| Compound | System | Functional | Remark | QTAIM charge of the reacting Cu atom at the transition state [e] | QTAIM charge of the reacting C atom at the transition state [e] | QTAIM charge of the reacting H atom at the transition state [e] |
|---|---|---|---|---|---|---|
| bare Cu(111) | reaction Ru(EtCp)2 → C14H17Ru* + H* (by C-H scission; Ru(EtCp)2 = bis(ethylcyclopentadienyl)ruthenium) at a full inhibitor layer of 3-hexyne (bound by hexyne → C6H9* + ½ H2; 2.7 per nm²), 1.48 nm² cell | r2SCAN+rVV10 | an unconfirmed saddle; the inhibitors move aside, over an unknown barrier | 0.17 | -0.17 | -0.12 |